First-principles data

crystal & space group & system & method & smallest-magnitude principal component of the carbon-13 HFC tensor [MHz] & ¹³C hyperfine tensor eigenvalue with the second-largest absolute value [MHz] & largest-magnitude principal component of the carbon-13 HFC tensor [MHz] & core polarisation term of the ¹³C isotropic HFCC [MHz] \\
\hline
4H-SiC & P63mc & Cl on C's site next to P on Si's site, 4H polytype, charge -1, spin 1/2, on the hexagonal site of C and the quasi-cubic site of Si, about C1 symmetry, nucleus: C with 4 Si at 1.88 to 1.90 Å, 4.42 Å from the atom with the most spin & HSE & 24.1 & 24.2 & 28.6 & -0.95 \\
diamond (C) & - & substitutional yttrium, charge 0, spin 1/2, about Cs symmetry, nucleus: C with 4 C at 1.51 to 1.56 Å, 2.19 Å from the atom with the most spin, mean of 2 alike & HSE & 26.0 & 26.2 & 35.0 & -2.24 \\